DFT results

## V_OH defect (one H inside an O vacancy) in a-In-Ga-Mg-O with In:Ga:Mg = 1:1:1, charge -1, H coordinated by In at 1.80 Å and Mg at 2.24 Å, nearest-neighbour O of H at 2.77 Å
r2SCAN meta-GGA results
remark: a learned potential made the glass; this method's wavenumbers just missed their lab check
highest hydrogen mode frequency, harmonic: 1567 cm⁻¹
Bader charge on H: -0.51 e

## V_O filled by one H in amorphous In-Ga-O, In:Ga = 2:1, charge -1, H coordinated by Ga at 1.57 Å and In at 2.10 Å, nearest-neighbour O of H at 2.41 Å
r2SCAN meta-GGA results
remark: a learned potential made the glass; this method's wavenumbers just missed their lab check
highest hydrogen mode frequency, harmonic: 1854 cm⁻¹
Bader charge on H: -0.44 e

## V_O filled by one H in amorphous In-Ti-O, In:Ti = 5:1, in charge state +1, with hydrogen bound to three indium atoms (1.86, 1.93, 2.43 Å) and 2.45 Å from the nearest oxygen
r2SCAN meta-GGA results
remark: a learned potential made the glass; this method's wavenumbers just missed their lab check
highest hydrogen mode frequency, harmonic: 1547 cm⁻¹
Bader charge on H: -0.46 e

## amorphous indium germanium oxide (In:Ge = 5:1 in atomic ratio) with interstitial hydrogen, charge -1, H coordinated by Ge at 1.61 Å and In at 2.07 Å, nearest-neighbour O of H at 2.36 Å
r2SCAN meta-GGA results
remark: a learned potential made the glass; this method's wavenumbers just missed their lab check
highest hydrogen mode frequency, harmonic: 1780 cm⁻¹
Bader charge on H: -0.44 e

## interstitial H in amorphous In-Ga-Sn-Zn oxide (In:Ga:Sn:Zn = 2:1:1:2), charge -1, with H bonded to Ga at 1.65 Å, and 2.46 Å from the nearest O
r2SCAN meta-GGA results
remark: a learned potential made the glass; this method's wavenumbers just missed their lab check
highest hydrogen mode frequency, harmonic: 1552 cm⁻¹
Bader charge on H: -0.47 e